Computed values

AMSET without the carriers' screening of phonons (r²SCAN's bands fitted to HSE06's, with spin-orbit coupling) run on Al1 Bi1 Cd1 Te1 (space group R3m) finished: electron mobility at n = 10¹⁹ cm⁻³ and 600 K (AMSET) = 736 cm2/V·s
DFT (r2SCAN) run on Ba1 Mg4 Pd1 (space group Pmma) finished: rms Fermi velocity = 5.53 10⁵ m/s, a-axis plasma energy ħω_p = 4.49 eV, ħω_p,b = 4.52 eV, plasma frequency for light polarized along c = 2.94 eV
r²SCAN+rVV10 run on TlLaSe2 (space group R-3m) finished: bulk modulus B = 41 GPa
DFT (r2SCAN) run on Mn1 S4 Zn3 (space group I-42m) finished: lowest optical phonon frequency at Γ = 91 cm-1